Calculated properties

HSE06 on r2SCAN geometries predicts that an O atom (bonded to 1 In and 2 Zn; 2.52 Å from the defect) at an O vacancy with one H 2.0 Å away (charge -1; as H on metal; the missing O was bonded to 1 In and 3 Zn; the metals nearest to the vacant site are In at 1.6 Å, Zn at 1.9 Å, Zn at 2.1 Å, Zn at 2.6 Å and Zn at 3.3 Å) in amorphous In-Zn-O with In:Zn = 1:1 (remark: such values missed their lab check; a learned potential made the glass; it may ionize in a larger cell; metals trap two of the electrons, and in HSE06 such forms are almost never as stable as charge +1) has a quadrupole coupling C_Q of ¹⁷O of 4.77 MHz.

TASK on r2SCAN geometries gives cubic BN (F-43m) with Cd on 1.56% of the B sites (1.3×10²¹ cm⁻³) (periodic array of neutral dopants, at the undoped r2SCAN lattice, no spin-orbit coupling) (remark: not checked against measurements; the valence band edge is ill-defined) a computed mean energy of the majority-spin impurity band in the gap (above the valence band edge) of 0.40 eV, a computed bottom of the majority-spin impurity band in the gap (above the valence band edge) of 0.29 eV, a computed top of the majority-spin impurity band in the gap (above the valence band edge) of 0.52 eV, a filling of the majority-spin impurity band in the gap of 100 %, a share on Cd of the majority-spin impurity band in the gap of 18 % and a share on Cd's neighbors of the majority-spin impurity band in the gap of 39 %.

r2SCAN on r2SCAN+rVV10 geometries gives a C atom (bonded to N and 3 C; one of 2 alike) of intact adsorbed W(NtBu)2(NMe2)2 on adsorbate-free Ir(111) (surface coverage 0.63 nm⁻²) (remark: a charge-transfer final state, so the main line may lie higher) a Bader charge of C (with the core hole, counting its charge) of -0.64 e and an adsorbate's gain of Bader electrons with the core hole (which overstates the charge transfer) of 0.65.

rev-vdW-DF2 predicts that SiHCl₃ adsorbed on the N(CH₃)₂-precovered Si-terminated Mo₃Si(110) surface (3.7 N(CH₃)₂/nm²) (simulation cell of 1.35 nm² in the surface plane) (remark: this method missed its lab check on clean surfaces; the search may have missed a lower arrangement of the layer) has an adsorption energy (negative if bound) of -0.35 eV.

r2SCAN+rVV10 gives the ligand transfer F* + BCl3 → Cl* + BFCl2, which hands Cl to a top Zn atom (originally bonded to 4 F and 1 O; already with 1 Cl in place of as many F) on (101̄0) surface of fluorinated wurtzite-type ZnO, 11.9 F atoms/nm² (lateral cell area of 1.34 nm²) (remark: not checked against measurements; the surface is metastable, as it has a lower form) an adsorption energy before reaction (negative if bound) of -0.69 eV, a reaction energy (from the separated reactants to the separated products) of -1.04 eV, a reaction energy (from the separated reactants to the adsorbed products, before desorption) of -1.50 eV and a desorption energy of the gaseous product of 0.46 eV.

binary-encounter-Bethe (BEB) theory on G0W0 levels//ωB97X-D3(BJ) gives gaseous CoCp(CO)(NH3) (name: ammine(carbonyl)(cyclopentadienyl)cobalt) (remark: not checked against measurements; a ground state's spin is unsure) a total electron-impact ionization cross section at 50 eV of 21.6 Å², a total electron-impact ionization cross section at 70 eV of 23.3 Å², a total electron-impact ionization cross section at 100 eV of 23.3 Å², a total electron-impact ionization cross section at 200 eV of 19.5 Å², a total electron-impact ionization cross section at 500 eV of 12.1 Å² and a total electron-impact ionization cross section at 1000 eV of 7.54 Å².

r2SCAN on HSE06 geometries gives N on O's site next to interstitial H in cubic Y2O3 in Ia-3 (charge -1, spin 1/2, about C1 symmetry, nucleus: O with 4 Y at 2.21 to 2.28 Å, 4.42 Å from the atom with the most spin) (remark: this charge is never the stable one; in a test radical the isotropic part was over 25% off the all-electron value) an isotropic ¹⁷O hyperfine coupling a of -17.1 MHz and an axial ¹⁷O hyperfine coupling b (A∥ = a + 2b) of -3.83 MHz.

HSE06 on r2SCAN geometries gives the O atom (of those within 4 Å) whose 1s level changes most at an O vacancy (charge 0) in amorphous In-Ga-Zn oxide (In:Ga:Zn = 1:3:2) (remark: such values missed their lab check; a learned potential made the glass; some sites include a lasting rearrangement of the glass) a size of the quadrupole coupling C_Q of ¹⁷O (mean over the 4 sites where it's bonded to 1 In, 2 Ga and 1 Zn) of 2.58 MHz and a size of the quadrupole coupling C_Q of ¹⁷O (mean over the 3 sites where it's bonded to 1 In, 1 Ga and 1 Zn) of 5.25 MHz.

r2SCAN on HSE06 geometries predicts that Fe on Ga's site next to interstitial N in wurtzite GaN in P63mc (charge +1, spin 5/2, about C1 symmetry, nucleus: N with 1 N at 1.25 Å, 1 Fe at 1.90 Å and 1 Ga at 1.91 Å, part of the defect, 1.9 Å from the atom with the most spin) (remark: a state with opposed spins is lower; not HSE06's ground state) has a net spin on the atom (in its Voronoi cell) of 0.471 electrons.

r2SCAN ΔSCF on r2SCAN+rVV10 geometries gives a Ta atom (in Cl4Ta; bonded to 4 Cl, and to 3 Pt of the surface) of the adsorbed product of the step TaCl5 → TaCl4* + Cl* on adsorbate-free Pt(111) (surface coverage 0.94 nm⁻²) (remark: not checked against measurements; the program warned about the relaxation's electronic state; the product may have lower forms; less sure for a transition metal in a compound) a core-level Ta 4f7/2 binding-energy shift (relative to Ta bonded to 5 Cl in gaseous TaCl5, after adding the adsorbate-free surface's work function) of -3.30 eV, an initial-state part of the Ta 4f7/2 shift (relative to Ta bonded to 5 Cl in gaseous TaCl5, after adding the adsorbate-free surface's work function) of -0.47 eV and a final-state (screening) part of the Ta 4f7/2 shift (relative to Ta bonded to 5 Cl in gaseous TaCl5, after adding the adsorbate-free surface's work function) of -2.83 eV.

rev-vdW-DF2 predicts that an ordered monolayer of the alcohol C18H38O (R-OH → RO* + ½ H2, R = octadecyl) on bare Al(111) substrate (grafting density 3.63 molecules/nm², 1 per simulation cell) (remark: not checked against measurements) has a work function of the uncoated surface of 4.27 eV.

ωB97M-V//ωB97X-D3(BJ) predicts that the protolytic elimination of CH₃CHCH₂ from Ni(CH₂CHCH₂)₂ + CH₃SH to form Ni(CH₂CHCH₂)(CH₃S) in the gas phase (remark: this method missed its lab check on activation energies) has an activation enthalpy at 298 K (from separated reactants, singlet path) of 37.6 kJ/mol.

r2SCAN+rVV10 predicts that a wurtzite-type Al₀.₈₆B₀.₁₄N(0001) capacitor with Si-terminated NiSi₂(111) electrodes at zero bias (film 8 cation layers thick, zigzag-chain ordering of the rarer cation, CaF2-type NiSi₂ coherently strained to the film, abrupt monodomain model) (remark: this method missed its lab check; the electrode is strained by up to 5.8%; an electrode reconstructed; includes any change in the interface's bonding) has a change in the electron barrier on polarization switching (pointing away from the electrode minus toward it) of -0.71 eV and an effective screening length of -0.022 Å.

DD-r2SCAN predicts that the Al_Si–Be_Si pair in 4H-silicon carbide (most favourable atomic arrangement for each defect charge) (remark: the pair may not be bound; not checked against measurements) has a relaxation volume (charge -2, Fermi level at the valence band top) of 3.9 Å³, a relaxation volume (charge -2, Fermi level at the conduction band bottom) of 2.9 Å³, a slope of the formation energy with tensile biaxial strain in the (001) plane (charge -2, Fermi level at the valence band top) of -50 meV/%, a slope of the formation energy with tensile strain under uniaxial stress along [100] (charge -2, Fermi level at the valence band top, minimum over orientations) of -31 meV/% and a slope of the formation energy with tensile strain under uniaxial stress along [100] (charge -2, Fermi level at the valence band top, maximum over orientations) of -15 meV/%.

RPBE//r2SCAN+rVV10 predicts that the ligand transfer F* + HCOOH → HCOO* + HF, which hands HCOO to a top Zr atom (originally bonded to 5 F and 3 O) on F-covered monoclinic ZrO₂(1̄11), 18.0 F atoms/nm² (lateral cell area of 1.33 nm²) (remark: not checked against measurements; the product has a lower form; the starting site has a lower form; the surface is metastable, as it has a lower form) has a reaction energy (from the separated reactants to the separated products) of 0.99 eV and a desorption energy of the gaseous product of 0.12 eV.

r²SCAN predicts that cleavage on the (01-12) plane of Pd₂Al₃ in P3̄m1 (D5_13-type) (remark: this method missed its lab check; the indices depend on the axes' setting, which may be turned 180° about c from the usual one; leaves out plastic flow and lattice trapping) has a Griffith mode-I fracture toughness (lowest over the crack front's directions) of 0.83 MPa m^0.5 and a Griffith mode-I fracture toughness (highest over the crack front's directions) of 0.86 MPa m^0.5.